Q: What does DFT-r2SCAN give for Pt2Pd3Si4 (space group P3m1, no. 156)?
A: The formation energy is -0.4 eV per atom.

Q: What does DFT-HSE06 give for Li5PS (space group P4/mmm, no. 123)?
A: The formation energy is -1.0 eV per atom.

Task: estimate the DFT-r2SCAN result for Be3CdMg3S7 (space group R3m).
Answer: formation energy -1.2 eV per atom

Task: estimate the rev-vdW-DF2 result for Ba2PtAl (space group R3m).
Answer: formation energy -0.6 eV per atom

Task: estimate the MACE-MPA-0 (machine-learned potential) result for Cu4ZrSnS6 (space group Cm, no. 8).
Answer: formation energy -0.6 eV per atom

Q: What does OFR2 give for Pt2HgSn4 (space group R-3m, no. 166)?
A: The formation energy is -0.4 eV per atom.

Q: What does SCAN give for MgLa2SnO6 (space group R-3)?
A: The formation energy is -3.2 eV per atom.

Task: estimate the SCAN result for CaSn2Se3 (space group Immm).
Answer: formation energy -1.0 eV per atom

Q: What does DFT-PBEsol give for SrSnSb2O8 (space group C2/m, no. 12)?
A: The formation energy is -1.7 eV per atom.

Task: estimate the DFT-PBEsol result for Co13Ir3 (space group P4/mmm) (remark: doubtful: it relaxed to a cell whose proportions differ from the given one's by over 8%).
Answer: formation energy 0.2 eV per atom

Task: estimate the PET-MAD-S 1.6 (machine-learned potential) result for SbPTe3 (space group C2/m, no. 12) (remark: doubtful: it includes the strain energy of another functional's geometry).
Answer: formation energy 0.0 eV per atom

Task: estimate the DFT-PBEsol result for BiNbO4 (bismuth niobate) (space group C2/c, no. 15).
Answer: formation energy -2.2 eV per atom

Q: What does r2SCAN+rVV10 give for C6H12N2S4Sn (space group C2/c, no. 15)?
A: The formation energy is -0.2 eV per atom.

Q: What does SCAN give for Al5B2P2As5 (space group R3m) (remark: doubtful: it includes the strain energy of another functional's geometry)?
A: The formation energy is -0.3 eV per atom.

Task: estimate the PET-OMat-S (machine-learned potential) result for Ta2Au (space group I4/mmm, no. 139).
Answer: formation energy -0.1 eV per atom

Task: estimate the PET-OMAD-S (machine-learned potential) result for Zr2MoGe2 (space group P4/mbm, no. 127).
Answer: formation energy -0.8 eV per atom

Q: What does PET-MAD-S 1.6 (machine-learned potential) give for ordered Hg0.4Zn0.6Te (space group R3m, no. 160)?
A: The formation energy is -0.4 eV per atom.

Q: What does GAM give for Mg2Zn2STe3 (space group R3m)?
A: The formation energy is -0.4 eV per atom.

Task: estimate the MS-PBEl result for MgZr3C (space group Pm-3m, no. 221).
Answer: formation energy -0.4 eV per atom

Task: estimate the DFT-PBEsol result for Ru2As3Bi (space group Pm, no. 6).
Answer: formation energy -0.2 eV per atom

Q: What does MACE-MPA-0 (machine-learned potential) give for Ca3SO6 (space group R-3)?
A: The formation energy is -2.4 eV per atom.

Q: What does DFT-PBEsol give for In4NP2Sb (space group P3m1) (P3m1 order with 30% unlike pairs)?
A: The formation energy is 0.1 eV per atom.

Task: estimate the MS0 result for PbCd3SSe3 (space group P3m1, no. 156) (remark: doubtful: it includes the strain energy of another functional's geometry).
Answer: formation energy -0.5 eV per atom

Q: What does DFT-PBEsol give for Ni2CuAl4 (space group R-3m)?
A: The formation energy is -0.5 eV per atom.

Q: What does PET-OMAD-S (machine-learned potential) give for Sr2N (strontium subnitride) (space group R-3m, no. 166) (remark: doubtful: it includes the strain energy of another functional's geometry)?
A: The formation energy is -0.6 eV per atom.

Task: estimate the DFT-HSE06 result for half-Heusler HfPtPb.
Answer: formation energy -0.9 eV per atom

Task: estimate the TPSS result for Pb3SnS4 (space group Cmmm, no. 65) (remark: doubtful: it includes the strain energy of another functional's geometry).
Answer: formation energy -0.5 eV per atom

Task: estimate the DFT-PBEsol result for ordered Sn0.25Si0.75C2 (space group P3m1, no. 156).
Answer: formation energy 0.5 eV per atom

Q: What does DFT-r2SCAN give for In2B2PAs3 (space group Cm)?
A: The formation energy is 0.1 eV per atom.

Q: What does RPA@PBEsol give for TiRuFeAl (space group F-43m, no. 216) (remark: doubtful: it includes the strain energy of another functional's geometry)?
A: The formation energy is -0.5 eV per atom.

Q: What does DFT-r2SCAN give for CdGePSb (space group I212121, no. 24)?
A: The formation energy is 0.0 eV per atom.

Task: estimate the DFT-HSE06 result for B3Al5As3Bi5 (space group R3m) (remark: doubtful: it includes the strain energy of another functional's geometry).
Answer: formation energy 0.2 eV per atom